Within r2SCAN-D4//ωB97X-D3(BJ), the gas-phase dissociation ZnEt(OEt) → ZnEt + OEt (remark: not checked against measurements; a structure keeps a stray imaginary mode) is found to have a bond cleavage energy at 0 K of 3.47 eV. A C atom (in C2H5Ga; bonded to 3 H and C) of reacted GaEt3 (split into C2H5Ga (on Ru) and 2 × C2H5 (on Ru)) on pristine Ru(0001) (adsorbed at a surface density of 0.99 × 10¹⁴ per cm²) was studied in PBEsol ΔSCF on r2SCAN+rVV10 geometries (remark: not checked against measurements; other products may be lower; the hole is probably overscreened in this small cell; a charge-transfer final state, so the main line may lie higher), where its binding-energy shift of the C 1s photoemission line, vacuum-referenced by adding the adsorbate-free surface's work function, relative to C attached to 3 H and one C in gas-phase GaEt3 equals -0.48 eV. Within r2SCAN + dilute-defect thermodynamics, a $\mathrm{Al_{i}}$ center in Al$_{8}$Mo$_{3}$ (C2/m) (angle between the a and c axes of 101°) (remark: not checked against measurements; a host atom left its site as it relaxed; may not be converged with the cell's size) is found to have an effective energy of formation of the defect at low temperature, stoichiometric crystal of 3.91 eV. A Si atom (bonded to 3 Si at 2.35 to 2.39 Å; 0.0 Å from the defect's centre; 0.3 Å into the Si from the Si/SiO2 interface at the channel's upper face) at a Si dangling bond (backed by three Si) (charge -1; 0.3 Å into the Si from the Si/SiO2 interface at the channel's upper face) in a stack of Al-doped HfO$_{2}$/SiO$_{2}$ gate stack on Si(001) was studied in r2SCAN ΔSCF on HSE06 geometries (remark: atoms' shifts narrowly missed their lab check; one small model of the interface; the frozen core made Si's shifts 12% too large in test molecules), where its defect-induced shift in the Si 2p binding energy of the same atom equals -1.44 eV. Within DD-PBE0 on HSE06 geometries, a $\mathrm{Ni_{Hf}}$ center in baddeleyite-type HfO$_{2}$ (charge -1, spin 1/2, about C1 symmetry, nucleus: O with 3 Hf at 2.09 to 2.20 Å and 1 Ni at 2.16 Å, 2.16 Å from the atom with the most spin) (remark: the ground state is unsure) is found to have a ¹⁷O isotropic hyperfine coupling constant of -45.2 MHz, an axial component of the ¹⁷O hyperfine tensor, (A∥ − A$_{iso}$)/2 of -10.3 MHz, an electric quadrupole interaction constant eQV_zz/h of O-17 of -1.60 MHz and a Voronoi spin population of the atom of 0.059 electrons. Within HSE06 ΔSCF on r2SCAN geometries, an In atom (neighbours O at 2.01, 2.10 and 2.15 Å; H at 1.78 Å; nearest metal Ga at 3.17 Å; 1.78 Å from the defect) at an O vacancy holding two H (charge 0; as two H on metals; the missing O was bonded to 3 In and 1 Zn; nearest metals In at 2.1 Å, In at 2.3 Å, Zn at 2.3 Å, In at 2.4 Å and Zn at 2.9 Å) in InGaZnO$_{4}$ in the amorphous state (remark: not checked against measurements; a learned potential made the glass; includes a lasting rearrangement of the glass) is found to have a XPS chemical shift ΔE$_{b}$ of the In 3d level relative to its mean in the defect-free film of 0.15 eV. A recoiling O atom in MgO (Fm-3m) (bonded to 6 Mg, 184-atom cell at 0 K, kicked along [-0.24 -0.73 1], 37° from pointing at a bonded neighbour, on a line that passes 0.7 Å from the O atom 2.9 Å ahead) was studied in r2SCAN molecular dynamics (remark: this method missed its lab check in oxides; an atom ends near the limit at which its site counts as vacant), where its E$_{d}$ (Frenkel defect, not necessarily of the primary knock-on atom) equals 23.7 eV. Within rev-vdW-DF2 with HSE06 band edges, a $\mathrm{Cu_{Sn}}$ center in rutile SnO$_{2}$ (using elemental reference phases for the atomic chemical potentials) (remark: not checked against measurements) is found to have a ΔH$_{f}$ (E$_{F}$ = E$_{VBM}$ + E$_{g}$/2) of 5.68 eV and a lowest-formation-energy charge state at midgap of -1 e. Within RPBE//rev-vdW-DF2, the reaction Mo((CH3)3CN)2(N(CH3)2)2* → Mo(CH3C(CH2)(CH3)N)((CH3)3CN)(N(CH3)2)2* + H* on Mo(110) precovered with 4.6 O per nm² (1.75 nm² surface supercell) (remark: the reactant is unbound in this method, so this means little) is found to have an E$_{TS}$ − E$_{IS}$, with the adsorbed reactant as initial state of 1.34 eV. A surface Si atom (bonded to 3 Si, and to Cl of the adsorbate; 0.3 Å below the adsorbate-free surface's top heavy atom) beside reacted SiCl4 (split into Cl3Si (on Si) and Cl (on Si)) on clean Si(100)-p(2×2) surface with asymmetric dimers (adsorbed at a surface density of 0.85 × 10¹⁴ per cm²) was studied in HSE06 ΔSCF on r2SCAN+rVV10 geometries (remark: its lab check passed, but had no case like this; other products may be lower), where its silicon 2p3/2 ionisation energy referred to the adsorbate-free surface's vacuum level after calibration against a single measured line equals 105.17 eV and its Si 2p3/2 CLS relative to the substrate component equals 0.88 eV. gaseous AlCl2(OH2) (name: aquadichloroaluminium) was studied in PBE0-D3(BJ)//ωB97X-D3(BJ) (remark: not checked against measurements), where its vertical ionisation energy (VIE) equals 7.86 eV, its IE_ad equals 6.41 eV, its vertical electron affinity equals 0.95 eV, its adiabatic electron affinity for forming the anion as weakly bound fragments equals 1.86 eV and its VDE (fragmented anion, loosely held together) equals 3.20 eV. CH$_{3}$CCHC on Si-terminated HfSi(210) (b < c < a setting) was studied in rev-vdW-DF2 (remark: this method missed its lab check), where its formation energy w.r.t. CH$_{4}$(g) + H$_{2}$(g) equals 3.62 eV. the reaction CH3C(O)CHC(CH2)O* + O* → CH2C(O)CHC(CH2)O* + OH* on Ni(111) was studied in rev-vdW-DF2 (remark: this method missed its lab check; the barrier may be too low, as DFT didn't follow the whole path), where its ΔE‡ from the separately adsorbed reactants equals 0.99 eV. [Ni(C$_{2}$H$_{4}$N$_{4}$)(H$_{2}$O)$_{5}$]²⁺ dissolved in water (octahedral, triplet, ligand bound by 1 ring N, protonated at ring N; ligand, in any protonation state: 3-amino-1,2,4-triazole) was studied in B3LYP-D4/C-PCM with 12 explicit outer waters, where its mean Ni–N_ring bond distance equals 2.072 angstrom, its Ni–water bond distance (avg.) equals 2.115 angstrom, its count of donated hydrogen bonds to outer-sphere water equals 11 and its total number of HBs accepted from the outer solvating waters equals 3. A Zn atom (neighbours O at 1.99, 2.02, 2.03 and 2.07 Å; H at 2.06 Å; nearest metal Zn at 2.92 Å; 2.06 Å from the defect) at interstitial H (charge 0; as H on metal; nearest metals Zn at 2.0 Å, Zn at 2.1 Å, Ga at 2.8 Å, Zn at 2.9 Å and Ga at 3.0 Å) in amorphous indium gallium zinc oxide with an atomic ratio of In:Ga:Zn = 2:2:1 was studied in r²SCAN (remark: a learned potential made the glass; this form is never the stable one in HSE06), where its s-channel spin population in the atom's projector augmented-wave sphere equals -0.004 electrons, its on-site p spin magnetisation within the PAW radius equals 0.004 electrons and its on-site d spin population (PAW sphere) equals 0.024 electrons. Within PBE0-D3(BJ), the gas-phase reaction ReO3Me → ReO3 + Me is found to have a BDE_298 of 335.6 kJ/mol and a ΔS(298 K, 1 bar) for the reaction of 166 J/(mol K).